Calculated properties

PBE gives YScInN3 (space group I4mm) a single-crystal elastic constant C13 of 115.5 GPa, a single-crystal elastic constant C33 of 233.7 GPa, a single-crystal elastic constant C44 of 112.5 GPa, a ν$_{VRH}$ of 0.243, a polycrystalline longitudinal sound velocity of 6.994 km s⁻¹ and a polycrystalline transverse sound velocity of 4.074 km s⁻¹. PBEsol gives AlVC2 (space group R3m) a single-crystal elastic constant C13 of 107.4 GPa, a single-crystal elastic constant C33 of 279.1 GPa, a single-crystal elastic constant C44 of 52.61 GPa, a ν$_{VRH}$ of 0.337, a polycrystalline longitudinal sound velocity of 8.448 km s⁻¹ and a polycrystalline transverse sound velocity of 4.193 km s⁻¹.